First-principles data

compound & symmetry & functional & result \\
\hline
Sr$_{3}$Ga$_{2}$Ge$_{2}$ & Immm & DFT (r2SCAN) & magnitude of C$_{Q}$(Ge) 25.1 MHz; highest nuclear quadrupole resonance frequency of germanium 4.02 MHz \\
Sr2CeZnS5 & Cmc21 & DFT (r2SCAN) & occupied S 3p band centre relative to the VBM -1.70 eV \\